Task: estimate the r2SCAN result for Ba2NiGa7 (space group P-4m2).
Answer: DOS at EF 0.50 per eV per atom